First-principles data

## MnPd(110)/HgCdTe2(100) [zincblende (110)]
r²SCAN+rVV10 results
minimum distance across the interface d_min: 2.66 Å
interfacial dipole shift: -0.23 eV

## RuAl(110)/GdAlO3(100)
r²SCAN+rVV10 results
minimum distance across the interface d_min: 1.95 Å
interfacial dipole shift: 1.06 eV

## Pm-3m ThTe(100) on Cm InGa3N4(010) [wurtzite (11-20)]
r²SCAN+rVV10 results
minimum distance across the interface d_min: 2.17 Å
interfacial dipole shift: -0.53 eV

## In2O3(100)/trigonal SiO2(01-11)
r²SCAN+rVV10 results
minimum distance across the interface d_min: 1.58 Å

## Pm-3m ZrRu(100) on Fm-3m MgO(100)
r²SCAN+rVV10 results
minimum distance across the interface d_min: 2.36 Å
interfacial dipole shift: 1.43 eV

## Pm-3m RuAl(100) on Cm B4C(010)
r²SCAN+rVV10 results
minimum distance across the interface d_min: 1.94 Å
interfacial dipole shift: -0.43 eV

## HfSi2(010)/AgCuS(010)
r²SCAN+rVV10 results
minimum distance across the interface d_min: 2.40 Å
interfacial dipole shift: -1.22 eV

## ZrW2(110)/RbHgF3(110)
r²SCAN+rVV10 results
minimum distance across the interface d_min: 2.16 Å
interfacial dipole shift: -1.09 eV

## NbIr(101)/MgMoN2(0001)
r²SCAN+rVV10 results
minimum distance across the interface d_min: 2.68 Å
interfacial dipole shift: 0.94 eV

## Pm-3m ScAl3(110) on I-42d ZnSiAs2(101)
r²SCAN+rVV10 results
minimum distance across the interface d_min: 2.38 Å
interfacial dipole shift: -0.80 eV

## TiN(100)/AlP(110)
r²SCAN+rVV10 results
minimum distance across the interface d_min: 1.99 Å
interfacial dipole shift: -1.90 eV

## PrH2(110)/SnO(001)
r²SCAN+rVV10 results
minimum distance across the interface d_min: 3.30 Å
interfacial dipole shift: -1.90 eV